compound	case	theory	mean density of states in a window of roughly ±0.2 eV centred on EF [states/eV per atom]
Ru	(10-10) film, about 9 Å thick, with Pt for the outermost Ru	LDA	1.363